DFT results

Q: What does WC give for platinum replacing palladium (next to 4 Pd and 8 V) in V2Pd3 intermetallic (I4/mmm, #139) (1-in-15 replacement)?
A: The electronic DOS in a window of about ±0.4 eV centered on the Fermi energy is 0.982 states/eV per atom.

Q: What does DFT (LDA) give for tin replacing gallium (next to 6 Mg and 3 Sc) in MgScGa intermetallic (P31m, #157) (1-in-9 replacement)?
A: The electronic DOS in a window of about ±0.4 eV centered on the Fermi energy is 0.599 states/eV per atom.

Task: estimate the DFT (r2SCAN) result for Fe substituting for Pt (site 1 of 3) in Pt3Si (C2/m) (4.17% Fe).
Answer: electronic DOS in a window of about ±0.4 eV centered on the Fermi energy 0.344 states/eV per atom, spin polarisation in the vicinity of the Fermi level -14.66 %, net spin magnetic moment per cell 2.848 μ_B and max. atomic spin moment ms 3.052 μ_B

Task: estimate the DFT (r2SCAN) result for nickel replacing iron in uranium iron boride UFe2B6 (Immm, #71) (16.7% Ni substitution).
Answer: electronic DOS in a window of about ±0.4 eV centered on the Fermi energy 0.527 states/eV per atom, spin polarisation in the vicinity of the Fermi level 28.88 %, net spin magnetic moment per cell 8.384 μ_B and max. atomic spin moment ms 1.703 μ_B

Q: What does SCAN+rVV10 give for Hf5ZrC4N2 (P3m1, #156)?
A: The electronic DOS in a window of about ±0.4 eV centered on the Fermi energy is 0.162 states/eV per atom.

Task: estimate the DFT (LDA) result for Y2Sc4Ge3O2 (I4/mmm, #139).
Answer: electronic DOS in a window of about ±0.4 eV centered on the Fermi energy 0.524 states/eV per atom

Q: What does rev-vdW-DF2 give for a neutral vacancy on the platinum sublattice (next to 12 Pt) in platinum germanide Pt7Ge (Fm-3m, #225) (32-atom simulation cell)?
A: The electronic DOS in a window of about ±0.4 eV centered on the Fermi energy is 0.995 states/eV per atom.

Q: What does hybrid DFT (HSE06) give for N substituting for C (next to 6 Zr) in YZr3C2S2 (P3m1) (1 in 8)?
A: The electronic DOS in a window of about ±0.4 eV centered on the Fermi energy is 0.249 states/eV per atom.

Q: What does hybrid DFT (HSE06) give for a neutral vacancy on the indium sublattice in U2Rh2In intermetallic (P4/mbm, #127) (30-atom simulation cell)?
A: The electronic DOS in a window of about ±0.4 eV centered on the Fermi energy is 0.596 states/eV per atom, the spin polarisation in the vicinity of the Fermi level is 17.77 %, the net spin magnetic moment per cell is 26.32 μ_B and the max. atomic spin moment ms is 1.941 μ_B.

Q: What does rVV10 give for bismuth replacing selenium (site 1 of 4) in TiSn2S2Se4 (Cm, #8) (1-in-12 replacement)?
A: The electronic DOS in a window of about ±0.4 eV centered on the Fermi energy is 0.283 states/eV per atom.

Q: What does DFT (PBEsol) give for a neutral vacancy on the tantalum sublattice in tantalum molybdenum carbide Ta2Mo2C3 (P-1, #2) (28-atom simulation cell)?
A: The electronic DOS in a window of about ±0.4 eV centered on the Fermi energy is 0.359 states/eV per atom.

Task: estimate the DFT (r2SCAN) result for a neutral vacancy on the gallium sublattice (next to 2 Fe and 9 Ga) in MnFeGa12 intermetallic (Amm2, #38) (28-atom simulation cell).
Answer: electronic DOS in a window of about ±0.4 eV centered on the Fermi energy 0.339 states/eV per atom

Q: What does r²SCAN+SOC give for neutral antisite tantalum on the zirconium sublattice in zirconium tantalum carbide ZrTa2C3 (C2/c, #15) (36-atom simulation cell)?
A: The electronic DOS in a window of about ±0.4 eV centered on the Fermi energy is 0.280 states/eV per atom.

Task: estimate the hybrid DFT (HSE06) result for a neutral vacancy on the magnesium sublattice in MgPd5Zn2 intermetallic (I4/mmm, #139) (32-atom simulation cell).
Answer: electronic DOS in a window of about ±0.4 eV centered on the Fermi energy 0.197 states/eV per atom

Task: estimate the OFR2 result for Ca2Pt4GaSn3 (P-4m2).
Answer: electronic DOS in a window of about ±0.4 eV centered on the Fermi energy 0.483 states/eV per atom

Task: estimate the DFT (r2SCAN) result for copper replacing zinc in Sc4Co3Zn intermetallic (P4/mmm, #123) (1-in-4 replacement).
Answer: electronic DOS in a window of about ±0.4 eV centered on the Fermi energy 0.500 states/eV per atom, spin polarisation in the vicinity of the Fermi level 13.79 % and max. atomic spin moment ms 1.198 μ_B

Task: estimate the DFT (PBEsol) result for a neutral vacancy on the indium sublattice (next to 3 Ag and 6 In) in Au3Ag3In2 intermetallic (P3m1, #156) (32-atom simulation cell).
Answer: electronic DOS in a window of about ±0.4 eV centered on the Fermi energy 0.343 states/eV per atom

Q: What does DFT (PBEsol) give for CaPdIn intermetallic (P31m, #157)?
A: The electronic DOS in a window of about ±0.4 eV centered on the Fermi energy is 0.500 states/eV per atom.

Task: estimate the hybrid DFT (HSE06) result for the neutral boron interstitial in WMoCu2Al8 intermetallic (P312, #149) (36-atom simulation cell).
Answer: electronic DOS in a window of about ±0.4 eV centered on the Fermi energy 0.369 states/eV per atom

Task: estimate the vdW-DF result for lithium replacing magnesium in Mg4LaZn8 intermetallic (C2/m, #12) (1-in-8 replacement).
Answer: electronic DOS in a window of about ±0.4 eV centered on the Fermi energy 0.311 states/eV per atom

Q: What does SCAN+rVV10 give for Ga substituting for Cu in Au3Cu (Pm-3m) (1 in 8)?
A: The electronic DOS in a window of about ±0.4 eV centered on the Fermi energy is 0.303 states/eV per atom.

Task: estimate the DFT (PBEsol) result for lead replacing antimony (4-fold site) in Ba2Cu4AsSb3 (C222, #21) (1-in-9 replacement).
Answer: electronic DOS in a window of about ±0.4 eV centered on the Fermi energy 0.330 states/eV per atom

Q: What does OFR2 give for a neutral vacancy on the scandium sublattice (12-fold site) in Sc4CSe3 (Cmmm, #65) (32-atom simulation cell)?
A: The electronic DOS in a window of about ±0.4 eV centered on the Fermi energy is 0.336 states/eV per atom.

Task: estimate the DFT (r2SCAN) result for a neutral native magnesium interstitial in SrMgAl3 intermetallic (I-4m2, #119) (45-atom simulation cell).
Answer: electronic DOS in a window of about ±0.4 eV centered on the Fermi energy 0.280 states/eV per atom

Task: estimate the rev-vdW-DF2 result for hafnium replacing calcium (11-fold site) in calcium copper germanide Ca2CuGe2 (C2/m, #12) (1-in-12 replacement).
Answer: electronic DOS in a window of about ±0.4 eV centered on the Fermi energy 0.304 states/eV per atom

Q: What does hybrid DFT (HSE06) give for neutral antisite aluminum on the tantalum sublattice (site 2 of 2) in tantalum molybdenum aluminum nitride Ta2MoAlN2 (P21/m, #11) (24-atom simulation cell)?
A: The electronic DOS in a window of about ±0.4 eV centered on the Fermi energy is 0.159 states/eV per atom.

Q: What does DFT (r2SCAN) give for a neutral N vacancy (site 2 of 3) in Ta4Nb4CN3 (P3m1) (48-atom cell)?
A: The electronic DOS in a window of about ±0.4 eV centered on the Fermi energy is 0.471 states/eV per atom.

Q: What does DFT (PBEsol) give for iron replacing gold in L12 AuCu3 (Pm-3m, #221) (1-in-8 replacement)?
A: The electronic DOS in a window of about ±0.4 eV centered on the Fermi energy is 0.361 states/eV per atom, the spin polarisation in the vicinity of the Fermi level is -21.08 % and the max. atomic spin moment ms is 2.580 μ_B.

Q: What does DFT (PBEsol) give for Li3MgAl4 intermetallic (P-4m2, #115)?
A: The electronic DOS in a window of about ±0.4 eV centered on the Fermi energy is 0.333 states/eV per atom.

Q: What does r²SCAN+rVV10 give for palladium replacing rhodium (next to 8 Rh and 4 Ru) in Ru4Rh5 intermetallic (I4/mmm, #139) (1-in-15 replacement)?
A: The electronic DOS in a window of about ±0.4 eV centered on the Fermi energy is 0.941 states/eV per atom.

Q: What does r²SCAN+SOC give for silver replacing cadmium in ytterbium cadmium sulfide Yb2CdS4 (I41/amd, #141) (1-in-4 replacement)?
A: The electronic DOS in a window of about ±0.4 eV centered on the Fermi energy is 2.538 states/eV per atom.

Q: What does mBEEF give for selenium replacing tungsten in tungsten diarsenide (C2/m, #12) (1-in-12 replacement)?
A: The electronic DOS in a window of about ±0.4 eV centered on the Fermi energy is 0.378 states/eV per atom.